DFT results

2H-phase WS2 (P63/mmc) with 1.56% Cl-for-S substitution (dopant concentration 5.7×10²⁰ cm⁻³), bulk layered crystal, periodic neutral dopants, undoped r2SCAN+rVV10 lattice, site symmetry m, no SOC
functional: TASK on r2SCAN+rVV10 geometries
remark: not checked against measurements; another form is close in energy, and other methods may prefer it; other states lie between the host-like edges
calculated gap between the doped cell's filled and empty bands (at the sampled k-points): 0.466 eV

splitting of surface-bound SiH2I2 into adsorbed SiH2I and one iodine adatom on the silicon-terminated (111) face of CoSi2 precovered with 9.0 chlorine atoms per square nanometer, supercell area of 1.12 nm²
functional: harmonic transition-state theory on RPBE//rev-vdW-DF2
remark: the surface itself rearranges; may include a further rebuilding of the surface; only an estimate, as no saddle converged
log10 of the reaction probability per collision from the gas (300 °C, if the layer doesn't block it): -36.7

aqueous reaction with reactants H2O and ZrF3(NH2) and products NH3 and ZrF3(OH), undissociated species, c = 1 mol/L, pure H2O as implicit solvent only
functional: r2SCAN-D4/SMD//B3LYP-D4
remark: checked against only a few measurements
Gibbs energy of reaction at 25 °C: -74.2 kJ/mol

HfZrO4 (P21), Ca on Zr's site, an ordered alloy
functional: DD-RSH-CAM
distance from the Ca atom to its nearest neighbour, O (charge 0): 2.12 Å
displacement of the Ca atom from the lattice site (charge 0): 0.24 Å
distance from the Ca atom to its nearest neighbour, O (charge -2): 2.20 Å
displacement of the Ca atom from the lattice site (charge -2): 0.06 Å

surface reaction HCOOH(ads) → HCO(ads) + OH(ads) on CO-covered Rh(211) (9.4 CO per nm²), supercell area of 1.07 nm²
functional: harmonic transition-state theory on rev-vdW-DF2
remark: this method missed its lab check on clean surfaces' barriers
log10 of the forward rate constant in s⁻¹ (200 °C): -5.5
log10 of the forward rate constant in s⁻¹ (300 °C): -2.4
log10 of the forward rate constant in s⁻¹ (400 °C): -0.2
log10 of the backward rate constant in s⁻¹ (300 °C, per site at unit coverages): 2.1
log10 of the reaction probability per collision from the gas (300 °C, if the layer doesn't block it): -13.0

ZrO2/SiO2 on Si(001), Si atom (bonded to 3 O at 1.62 to 1.66 Å and 1 Si at 2.51 Å; 1.2 Å from the defect's centre; 2.5 Å into the amorphous SiO2 from the Si/SiO2 interface at the channel's upper face) at an O vacancy (charge 0; 2.2 Å into the amorphous SiO2 from the Si/SiO2 interface at the channel's upper face) in a stack
functional: HSE06 ΔSCF
remark: atoms' shifts narrowly missed their lab check; one small model of the interface; the frozen core made Si's shifts 12% too large in test molecules; includes this model's interface dipole
core-level Si 2p binding-energy shift (relative to the mean line inside the Si without the defect): 3.07 eV

Ag on free-standing pristine 1L 1H-WSe2 under +4% biaxial strain (tensile), at the highest point of the minimum-energy path through the sheet
functional: r2SCAN+rVV10
deformation energy of the sheet: 4.30 eV

MgZnSe2 (P-4m2, #115), tin at the magnesium position (Sn_Mg), chemically ordered alloy
functional: DD-RSH-CAM
distance from the Sn atom to its nearest neighbour, Se (charge +2): 2.54 Å
displacement of the Sn atom from the lattice site (charge +2): 0.01 Å
distance from the Sn atom to its nearest neighbour, Se (charge 0): 2.79 Å
displacement of the Sn atom from the lattice site (charge 0): 0.02 Å

amorphous InGaZnO_x (In/Ga/Zn molar ratio 3/2/1), O atom (neighbours Ga at 1.88 Å (which has 6 O), Ga at 1.92 Å (5 O), Zn at 1.94 Å (4 O), Zn at 2.37 Å (5 O)), pristine structure from quench run 6
functional: DFT (r2SCAN)
remark: not checked against measurements; a learned potential made the glass
initial-state O 1s binding-energy shift (relative to its element's mean in the defect-free film): -0.08 eV

HfO2 (polar orthorhombic Pca2₁) doped with Sc on 6.25% of the cation sublattice and charge-balanced by vacancies on 1.56% of O sites, (111) film, -1% biaxial strain, one Hf30Sc2O63 SQS
functional: HSE06 on r2SCAN+rVV10 geometries
remark: not checked against measurements
calculated band gap (counting any defect levels): 5.0 eV

a-GaZnO (Ga:Zn = 1:1), Zn atom (with a share of the trapped electrons; neighbours O at 1.97, 2.03 and 2.09 Å; nearest metal Ga at 2.43 Å; 1.87 Å from the defect) at an O vacancy with one H 2.8 Å away (charge -1; as H on metal; the missing O was bonded to 2 Ga and 1 Zn; the metals nearest to the vacant site are Ga at 1.5 Å, Zn at 1.9 Å, Ga at 2.1 Å, Zn at 3.3 Å and Ga at 3.4 Å)
functional: HSE06 on r2SCAN geometries
remark: such values missed their lab check; a learned potential made the glass; metals trap two of the electrons
quadrupole coupling C_Q of ⁶⁷Zn: -22.8 MHz
field-gradient asymmetry η: 0.80

C2H5 adsorbed on the (0001) surface of Ru precovered with 3.1 Me-amd per nm², 1.59 nm² cell, Me-amd: N,N'-dimethylacetamidinate
functional: RPBE//rev-vdW-DF2
remark: the same calculation in rev-vdW-DF2 missed its lab check on clean surfaces
formation energy (against CH4(g) and H2(g)): 2.91 eV

the reaction (Cp)* → cyclo[CCHCHCHCH]* + H* on Ir(111) precovered with 3.9 N per nm², 1.03 nm² cell
functional: r2SCAN+rVV10//rev-vdW-DF2
remark: not checked against measurements
reaction energy (each species adsorbed separately): 0.60 eV

adsorbed MoOBr4 on Si-terminated Mo5Si3(110)
functional: RPBE//rev-vdW-DF2
remark: the same calculation in rev-vdW-DF2 missed its lab check
adsorption energy (negative if bound): -1.83 eV
formation energy (against Mo(s), HBr(g), H2O(g) and H2(g)): -2.78 eV

GaN (gallium nitride), iron-fluorine pair (Fe_Ga–F_N), lowest-energy structure taken separately for each charge
functional: hybrid DFT (HSE06)
remark: not checked against measurements
lowest principal value of the elastic dipole (positive if it expands the crystal) (charge +2, Fermi level at the valence band top): 5.2 eV
middle principal value of the elastic dipole (positive if it expands the crystal) (charge +2, Fermi level at the valence band top): 11.2 eV
highest principal value of the elastic dipole (positive if it expands the crystal) (charge +2, Fermi level at the valence band top): 11.6 eV

zircon-type ZrSiO4, sodium at the zirconium position (Na_Zr)
functional: DFT (r2SCAN)
distance from the Na atom to its nearest neighbour, O (charge +1): 2.13 Å
displacement of the Na atom from the lattice site (charge +1): 0.18 Å
distance from the Na atom to its nearest neighbour, O (charge -1): 2.14 Å
displacement of the Na atom from the lattice site (charge -1): 0.21 Å
distance from the Na atom to its nearest neighbour, O (charge -2): 2.16 Å
displacement of the Na atom from the lattice site (charge -2): 0.08 Å

4H-SiC (P63mc), Hg on Si's site, 4H polytype, charge 0, spin 1, on the hexagonal site of Si, about Cs symmetry
functional: PBEsol on HSE06 geometries
remark: such values missed their lab check; not corrected for spin contamination; values under 150 MHz may be the supercell's
zero-field splitting D (spin-spin part only): 1618 MHz
size of the zero-field splitting E (spin-spin part only): 4 MHz

HfSi2 (Cmcm), cleavage on the (100) plane, C49 structure, axes c < a < b, a cut that shares one atomic plane's atoms between the two sides, with 1 Hf and 1 Si per cell outermost on one side and 1 Hf and 3 Si per cell on the other
functional: r2SCAN+rVV10 on r2SCAN geometries
remark: not checked against measurements; r2SCAN probably overstates the clean faces' magnetism
relaxed work of separation (both faces together, in the 1×1 cell): 4.34 J/m²

glassy Ga2O3, Ga atom (bonded to 5 O; 3.34 Å from the defect) at an O vacancy holding two H (charge +2; as one H on metal and a hydroxyl; the missing O was bonded to 3 Ga; nearest metals Ga at 1.9 Å, Ga at 2.3 Å, Ga at 2.5 Å, Ga at 2.7 Å and Ga at 2.9 Å)
functional: DFT (r2SCAN)
remark: such values missed their lab check; a learned potential made the glass
quadrupole coupling C_Q of ⁷¹Ga: 9.6 MHz
field-gradient asymmetry η: 0.78

CoCp2 adsorbed on fluorinated bixbyite In2O3(111), with 3.4 bridging F per nm², molecular adsorbate, areal density 0.56 nm⁻²
functional: r2SCAN+rVV10
remark: a self-trapped state could be lower; the gap nearly closes, so it's sensitive to the cell and method; a bond of the surface opens
shortest nonbonded distance from adsorbate H to surface In: 2.92 Å
largest change in Co-C bond length on adsorption: -0.108 Å
largest change in C-C bond length on adsorption: 0.023 Å

reaction MoCl5(NiPr2)(g) + e⁻ → MoCl4(NiPr2)⁺(g) + Cl(g) + 2e⁻
functional: r2SCAN-D4//ωB97X-D3(BJ)
remark: not checked against measurements
thermochemical threshold energy at 0 K: 9.02 eV

InGaZnO4 (P2/m), W on In's site next to Zn on Ga's site, Ga and Zn ordered in rows, charge +1, spin 1/2, on the In site with 6 O at a mean 2.19 Å, about C1 symmetry, nucleus: Ga with 5 O at 1.86 to 2.12 Å, 3.64 Å from the atom with the most spin
functional: r2SCAN on HSE06 geometries
quadrupole coupling eQVzz/h of ⁶⁹Ga: 17.6 MHz
net spin on the atom (in its Voronoi cell): 0.003 electrons

p(2×2)-reconstructed Si(100) slab (initially adsorbate-free, tilted dimers) with H added at a surface density of 1.7 nm⁻², recoil ejection of H from the surface, outward normal impulse on an outermost hydrogen atom bound to 1 surface silicon atom, 1.18 nm² simulation cell at 0 K
functional: PBEsol on r2SCAN geometries
remark: the same calculation in r2SCAN missed its lab check on differences between elements' cohesive energies
frozen-atom removal energy (to take neutral H far away with every atom frozen): 3.47 eV

the aqueous cleavage of the Si-O bond of Si(CH2SiH3)(OH)2-OSiH3 (a cluster model of a low-k film or a silane's monolayer) by water (helped by H3PO4), 3 further explicit waters, etchant at 1 mol/L, an alternative to the lowest path found, associative path
functional: LC-ωPBE-D3(BJ)/SMD//B3LYP-D4
remark: this method missed its lab check
Gibbs energy barrier at 25 °C (largest rise from the reactants or any minimum reached first): 93.8 kJ/mol

a-InZnO (In:Zn = 2:1), In atom (bonded to 6 O at 2.12 to 2.53 Å), pristine structure from quench run 6
functional: HSE06 on r2SCAN geometries
remark: such values missed their lab check, which had only other elements; a learned potential made the glass
quadrupole coupling C_Q of ¹¹⁵In: 212 MHz

unsupported 6-cation-layer ZrO2 (100) slab cleaved from the antipolar Pbca phase, hkl relative to a 10.1 Å × 5.3 Å × 5.1 Å cell, unpassivated
functional: r2SCAN+rVV10
remark: not checked against measurements; it may have no barrier to the lower form; only metastable
surface energy (mean of both faces): 2.1 J/m2
energy relative to the bulk monoclinic (P21/c) phase: 610.7 meV per cation
energy above the lowest structure found for this film: 53 meV per cation
magnitude of the difference between its faces' vacuum levels: 0.00 eV

alpha-Al2O3 (R-3c), C on Al's site next to Mg on Al's site, in its lowest form at each charge
functional: DD-r2SCAN
remark: not checked against measurements
relaxation volume (charge 0): 5.0 Å³
slope of the formation energy with tensile biaxial strain in the (001) plane (charge 0): -36 meV/%
slope of the formation energy with tensile strain under uniaxial stress along [100] (charge 0, minimum over orientations): -26 meV/%
slope of the formation energy with tensile strain under uniaxial stress along [100] (charge 0, maximum over orientations): -4 meV/%

surface obtained by adding 9.4 F atoms per nm² to bare Al(100), recoil ejection of F from the surface, outward normal impulse on an outermost fluorine atom bound to 1 surface aluminum atom, 1.27 nm² simulation cell at 0 K
functional: r2SCAN molecular dynamics
remark: this method missed its lab check on differences between elements' cohesive energies
threshold recoil energy: 8.33 eV
ratio of the threshold recoil energy to the frozen-atom removal energy: 1.16

a-GaZnO (Ga:Zn = 1:5), O atom (bonded to 4 Zn; 3.02 Å from the defect) at an O vacancy holding one H (charge -1; as H on metal; the missing O was bonded to 5 Zn; nearest metals Zn at 2.0 Å, Zn at 2.0 Å, Zn at 2.2 Å, Zn at 2.4 Å and Zn at 2.5 Å)
functional: DFT (r2SCAN)
remark: such values missed their lab check; a learned potential made the glass; it may ionize in a larger cell; metals trap two of the electrons, and in HSE06 such forms are almost never as stable as charge +1
quadrupole coupling C_Q of ¹⁷O: -0.64 MHz
field-gradient asymmetry η: 0.32

gas-phase dissociation Mg(iPr)2 → Mg(iPr) + iPr
functional: r2SCAN-D4//ωB97X-D3(BJ)
remark: not checked against measurements
bond dissociation energy at 0 K: 1.72 eV

the aqueous cleavage of the Si-H bond of Si(OH)-H on an edge of a ten-atom cage cut from silicon and capped with H, as on a (100) face (a cluster model of silicon) by HF2⁻ with NH4⁺, 3 further explicit waters, etchant at 1 mol/L, its parts already together, direct path with no adduct
functional: B3LYP-D4/C-PCM
remark: this method missed its lab check
Gibbs energy rise at 25 °C (between the two points that set ωB97M-V's barrier): 110.5 kJ/mol

HfF4 (100) surface, reaction Hf* + F* + Hdmae(g) → Hf(dmae)* + HF(g) (dmae = 2-dimethylaminoethoxide) at a top Hf atom (originally bonded to 6 F), 1.52 nm² supercell
functional: r2SCAN+rVV10
remark: not checked against measurements
reaction energy of the ligand's uptake: -1.20 eV